Computed values

r²SCAN predicts that tetragonal Au₆Ag in P4/mmm has a nearest neighbours (Au–Au) of 2.79 Å and a nearest neighbours (Ag–Au) of 2.84 Å. r²SCAN+rVV10 gives triclinic AmI₄ in P1̄ a nearest neighbours (I–I) of 2.83 Å and a nearest neighbours (Am–I) of 3.09 Å. r²SCAN+U gives tetragonal Ti₄LaBa₃O₁₂ in P4/mmm a nearest neighbours (Ti–O) of 1.97 Å, a nearest neighbours (La–O) of 2.73 Å and a nearest neighbours (Ba–O) of 2.80 Å. r²SCAN+rVV10 predicts that monoclinic HgGe₄Br₈ in C2/m has a nearest neighbours (Ge–Br) of 2.58 Å and a nearest neighbours (Hg–Br) of 3.73 Å. r²SCAN gives tetragonal Ga₄ZnRh₃Ca₂ in P4̄m2 a nearest neighbours (Rh–Ga) of 2.48 Å, a nearest neighbours (Zn–Ga) of 2.52 Å and a nearest neighbours (Ca–Rh) of 3.14 Å. r²SCAN gives orthorhombic Ga₈Au₃Tb₃ in Immm a nearest neighbours (Ga–Ga) of 2.47 Å, a nearest neighbours (Au–Ga) of 2.58 Å and a nearest neighbours (Tb–Ga) of 3.08 Å. r²SCAN predicts that orthorhombic Rh₈Sr₃B₆ in Fmmm has a nearest neighbours (Rh–B) of 2.14 Å, a nearest neighbours (Sr–B) of 3.02 Å and a nearest neighbours (Sr–Sr) of 3.13 Å. r²SCAN predicts that orthorhombic In₅PtPdCa in Imm2 has a nearest neighbours (Pd–In) of 2.64 Å, a nearest neighbours (Pt–In) of 2.67 Å and a nearest neighbours (Ca–Pt) of 3.30 Å. r²SCAN predicts that cubic Al₄Fe₇Ge₆ in Im3̄m has a nearest neighbours (Fe–Ge) of 2.33 Å and a nearest neighbours (Fe–Al) of 2.72 Å. r²SCAN predicts that Y2Sc4C3S3 in C2/c has a nearest neighbours (Sc–C) of 2.31 Å, a nearest neighbours (Y–C) of 2.44 Å and a nearest neighbours (Sc–S) of 2.71 Å. r²SCAN gives Y4As3P in Cmmm a nearest neighbours (Y–P) of 2.87 Å and a nearest neighbours (Y–As) of 2.89 Å. r²SCAN gives tetragonal Cu₄U₂As₅ in I4/mmm a nearest neighbours (Cu–As) of 2.43 Å, a nearest neighbours (As–As) of 2.83 Å and a nearest neighbours (U–As) of 2.99 Å.